DFT results

- chalcopyrite SnMgAs2(001), half a layer of As termination above MgSn, from the bulk band edges: DFT-HSE06 IP 5.53 eV
- MgSr2H6 in P-3m1, Li(Mg), in equilibrium with the phases into which the crystal would decompose: r2SCAN with HSE06 band edges defect formation enthalpy with the Fermi energy at midgap 1.23 eV
- rhombohedral gallium trifluoride(01-12), half a layer of F termination above F and Ga: DFT-r2SCAN energy of occupied surface states above the valence band maximum 1.96 eV, scalar surface stress ½ Tr f (positive if tensile) 0.3 N/m
- Bi2ErO4Cl in P4/mmm, Cl(O): DFT-HSE06 (remark: 4f levels left out) (+1/0) thermodynamic transition level above the valence band edge 2.45 eV, (+1/0) thermodynamic transition level below the conduction band edge 0.00 eV